DFT results

We ran HSE06 on AlTiRu (I4mm) and found that its computed bandgap is 0.00 eV.
We ran PET-MAD-S 1.6 (machine-learned potential) on CaRbCsBr4 (I4mm) and found that its compression modulus is 15 GPa.
When Hg5Se2Te3 (R3m) (-0.75% uniaxial strain along [1-100]) is calculated with r²SCAN, the strain-induced change in total energy is 0.173 meV/atom and the uniaxial normal stress (compression negative) is -0.245 GPa.
We ran r²SCAN on GaBAs2 (P3m1) (+1.2% biaxial strain in the (0001) plane) and found that its volume is 18.5 Å³/atom.
We ran MACE-MPA-0+D3(BJ) (machine-learned potential) on Zn5MgSSe5 (Pm) and found that its E_form is -0.80 eV atom⁻¹.
We ran r²SCAN on CdP2 (I4122) and found that its C33 is 116.2 GPa, its C44 is 41.93 GPa and its Poisson's ratio (Voigt–Reuss–Hill average) is 0.272.
We ran r²SCAN on In6P3NSb2 (P3m1) (remark: without LO-TO splitting) and found that its highest Γ-point phonon frequency is 519 cm⁻¹.
We ran r²SCAN on Hf3Sr2O8 (C2/m) and found that its crystal density is 7.069 g/cc, its mean nearest-neighbour distance is 2.126 angstrom, its lattice parameter a is 11.86 angstrom, its b-axis lattice constant is 6.516 angstrom, its c is 5.451 angstrom and its ∠(a, c) of the conventional cell is 110.7 °.
We ran rSCAN on BeK2GeTe4 (I-4) (+3% biaxial strain in the (001) plane, other dimensions held) and found that its strain-induced change in total energy is 11.37 meV/atom and its average in-plane stress (tensile positive) is 1.723 GPa.
When IrY2Si (Amm2) (+2% uniaxial strain along [001]) is calculated with r²SCAN+SOC, the D(E) averaged from about 0.2 eV below to about 0.2 eV above EF is 0.601 states/eV per atom, the mean magnitude of the group velocity on the Fermi surface is 3.139 10⁵ m/s, the strain-induced change in total energy is 2.025 meV/atom and the uniaxial normal stress (compression negative) is 1.434 GPa.
When Ni5SiAs (P4/mmm) is calculated with PET-OMat-S (machine-learned potential), the C44 is 103.4 GPa, the Poisson's ratio (Voigt–Reuss–Hill average) is 0.321, the polycrystalline longitudinal elastic wave velocity vl is 5.949 km/s, the shear sound speed (polycrystalline) is 3.054 km/s and the Debye temperature derived from elastic moduli is 446.5 K.
We ran GGA-PBEsol on AlGaIn4P6 (P3m1) (remark: doubtful) and found that its static dielectric constant is 12.9.